First-principles data

compound	space group	functional	result	measured
Sb2O3	Pccn	r2SCAN meta-GGA	electronic permittivity by r2SCAN 4.78	-
L12 Fe<sub>3</sub>Ge	-	DFT (PBE)	calculated band gap 0.00 eV	-
phosphorus(III) chloride	Pnma	r²SCAN+rVV10	volume 27.2 Å³ per atom	-
H<sub>3</sub>HfMn	Cmcm	PBEsol+DMFT at 600 K with a fixed double counting	magnetic ions' share of the states at the poorer edge of the gap by DMFT, taken as 0 if there is no gap or a wide band sets it 0.0 %	-
BaO<sub>6</sub>Pa<sub>2</sub>	Pnma	r²SCANh	formation energy -3.80 eV per atom	-
Cs<sub>3</sub>F<sub>7</sub>Zn<sub>2</sub>	I4/mmm	the RPA on the volume (on PBEsol's orbitals)	volume by the RPA 17.45 Å³ per atom	-
hexasodium disilicate	P1	a learned potential, on a structure that the potential relaxed and DFT didn't	volume by a learned potential, on a structure that it relaxed and DFT didn't 13.29 Å³ per atom; formation energy by a learned potential, on a structure that it relaxed and DFT didn't -2.447 eV per atom; energy above rivals by a learned potential, on a structure that it relaxed and DFT didn't 52 meV per atom	Na6Si2O7 (phase not stated): formation enthalpy -3632 kJ/mol (298 K)
cobaltous fluoride	C2/m	r²SCAN+U	density 4.54 g/cm³; energy above competing phases 56 meV/atom	CoF2 (P42/mnm): density 4.46 g/cm³ (298 K)